Computed values

| Crystal | Space group | System | lab value | Functional | Remark | Result |
|---|---|---|---|---|---|---|
| Ti2CSn MAX phase | - | substitutional Nb impurity at the Ti site (Nb(Ti)), at a (0001) biaxial strain of +1.6% (ordered structure's axes), site fraction 1/16 | - | SevenNet-l3i5 (machine-learned potential) | - | substitution energy 0.53 eV |
| Ag2PdSn | #156 | - | - | r²SCAN | - | calculated band gap 0.00 eV |
| Hf2SnS6 | #12 | 2D slab, number of layers: 2 | - | rev-vdW-DF2 | - | mean electron mass 0.47 m_e |
| LaY2AlO6 | #146 | - | - | revTPSS | doubtful: it includes the strain energy of another functional's geometry | energy of formation -3.28 eV/atom |
| WGeSi(110) surface | #107 | 9.3-Å-thick slab | - | GGA-PBE | - | work function 4.40 eV |
| fluorite CdF2 | Fm-3m | (110) surface, 3.9 Å film | CdF2 (fluorite, Fm-3m): electron affinity 4 eV (single crystal, photoemission yield) | GGA-PBE | - | electron affinity 4.70 eV |
| aluminium | - | (0001) thin film, approx. thickness 12 Å, Co instead of the outermost Al | - | GGA-PBE | doubtful | density of states within about 0.2 eV of the Fermi level 0.790 states/eV per atom |
| PtCuAl4(101) surface | #123 | 10.1-Å-thick slab | - | GGA-PBEsol | - | surface energy 1.36 J/m2 |
| NbMoS2Se2 | #156 | with -0.8% equibiaxial strain applied parallel to (0001) | - | PBE+D3(BJ) | - | density of states within about 0.4 eV of the Fermi level 0.391 states/eV per atom |
| Zn2Sn3O8 | P63mc | neutral O vacancy (next to 3 Sn), 26-atom cell, from the pure elements | - | GGA-PBEsol | - | defect formation energy 3.85 eV |
| InGaAlAs3 | #156 | - | - | GGA-PBE | doubtful | shear modulus (Hill average) 30.90 GPa; Young's modulus (Hill average) 78.42 GPa; elastic constant C11 100.9 GPa; elastic constant C12 39.94 GPa; elastic constant C13 27.97 GPa; elastic constant C33 115.0 GPa |
| GaAlS3 | #12 | - | - | PET-MAD-S 1.6 (machine-learned potential) | - | energy of formation -1.03 eV/atom |
| Pr2O3 | P-3m1 | - | - | HSE | - | net moment 0.80 μB/atom |
| GaBNP(11-20) surface | #160 | 8.0-Å-thick slab | - | GGA-PBE | - | ionization energy 5.18 eV |
| Ba4BiSb | I4mm | - | - | SevenNet-0 (machine-learned potential) | - | volume 45.1 Å³/atom |
| Cu2Al3(10-11) surface | #166 | 9.8-Å-thick slab | - | MACE-MPA-0 (machine-learned potential) | - | surface energy 0.96 J/m2 |